Simulation summary

With r2SCAN+U, we obtain for Sr3MgCoO6 [C2/c] a square root of the a-axis mean-square displacement of Co at 298 K of 0.055 Å, a u_rms(Co) along b at 298 K of 0.057 Å, a Co c-axis RMS displacement at 298 K of 0.055 Å, a square root of the a-axis mean-square displacement of O at 298 K of 0.077 Å, a u_rms(O) along b at 298 K of 0.079 Å and an O c-axis RMS displacement at 298 K of 0.079 Å. With r2SCAN+U, we obtain for nickel cobalt manganese fluoride (NiCoMnF6) [P42nm] a Ni c-axis RMS displacement at 298 K of 0.073 Å, a u_rms,⊥c(Ni, 298 K) of 0.081 Å, a Co c-axis RMS displacement at 298 K of 0.073 Å, a u_rms,⊥c(Co, 298 K) of 0.085 Å, a Mn c-axis RMS displacement at 298 K of 0.078 Å and a u_rms,⊥c(Mn, 298 K) of 0.092 Å.